Calculations on N on O's site in MgO (Fm-3m) (neutral, 1 unpaired electron) with DFT (PBEsol) yield a shortest N–Mg distance around N (×4) of 2.12 Å and a distance from N to each of its 5th through 6th closest Mg neighbors of 2.13 Å.